compound, space group, case, functional, defect formation enthalpy ΔH_f [eV]
SrHf3As4, P63/mmc, "neutral As vacancy (next to 3 Hf and 3 Sr), 48-atom cell, from the pure elements", r²SCAN+D3(BJ), 3.5